Simulation summary

* RuCo2PtAl4 (R-3m), (11-20) surface, 6.2 Å film: PBEsol mean distance to the nearest neighbour 2.481 Å, distance between the film's outermost nuclei 4.361 Å, shortest distance between two atoms 2.419 Å
* calcium iridium aluminum silicide (Ca3IrAl3Si2), (10-10)-cut slab, about 12 Å thick (on the ordered crystal's own axes), with Ba for the outermost Ca: BLYP calculated band gap 0.00 eV
* intermetallic RuIr (#164): PBEsol volume 13.7 Å³ per atom
* intermetallic MgPt2Ga (#194), neutral C interstitial (C_i), 32-atom cell, from the pure elements: PBEsol formation energy 2.55 eV